Al2Ni2Si (P-3m1) by r2SCAN => bulk modulus 164 GPa
Hf2N (P-3m1) by r2SCAN => bulk modulus 189 GPa
V3Ni4Pt2 (Immm) by r2SCAN => bulk modulus 246 GPa
Os3Sn4O14 (Cmmm) by r2SCAN => bulk modulus 234 GPa
LaSi (Cmcm) by r2SCAN => bulk modulus 66 GPa
Ir16Y7SbO48 (P-31m) by r2SCAN => bulk modulus 147 GPa
Si2ON2 (Cmc2_1) by PBEsol => bulk modulus 125 GPa
In4TiZr3Si6Te2 (Amm2) by r2SCAN+rVV10 => bulk modulus 71 GPa
AlYI6 (P-1) by r2SCAN+rVV10 => bulk modulus 11 GPa
Sc2AsTe (R-3m) by r2SCAN => bulk modulus 78 GPa
SmLaO2I2 (Pmma) by r2SCAN => bulk modulus 24 GPa
Pa3YN4 (P4/nmm) by PBEsol => bulk modulus 222 GPa
RbCs3Te (Pm-3m) by r2SCAN+rVV10 => bulk modulus 6 GPa
ThLa (P4/mmm) by r2SCAN => bulk modulus 36 GPa
Hf2CsSb2N (P4/mmm) by r2SCAN => bulk modulus 44 GPa
Nb3BaO6 (P6_3/mcm) by r2SCAN => bulk modulus 127 GPa
Pb2RaTeSe2 (P-3m1) by r2SCAN => bulk modulus 42 GPa
Pd5CoTi2 (Pmmm) by r2SCAN => bulk modulus 186 GPa
ScCsS2 (C2/c) by r2SCAN => bulk modulus 24 GPa
Th3As4 (Pnma) by r2SCAN+rVV10 => bulk modulus 87 GPa
BeZn6HgTe8 (P-42m) by r2SCAN => bulk modulus 50 GPa
RhMg2Ge (P6_3/mmc) by LDA => bulk modulus 104 GPa
Ti4Cd2N3 (P-3m1) by r2SCAN => bulk modulus 154 GPa
Ga2Ge2O7 (C2/m) by PBEsol => bulk modulus 156 GPa
Al2Mg2Te2S3 (P-3m1) by r2SCAN+rVV10 => bulk modulus 36 GPa
Ru3Sr6O14 (P3) by r2SCAN+rVV10 => bulk modulus 55 GPa
ZnCu2SiTe3S (Cm) by r2SCAN => bulk modulus 62 GPa
LiCuO2 (P-4m2) by r2SCAN+U+rVV10 => bulk modulus 82 GPa
IrOs3 (P6_3/mmc) by r2SCAN => bulk modulus 414 GPa
InKF3 (P2_1/c) by r2SCAN+rVV10 => bulk modulus 40 GPa
RuP2O6 (C2/c) by r2SCAN => bulk modulus 82 GPa
TaVNiPt5 (P4/mmm) by r2SCAN => bulk modulus 248 GPa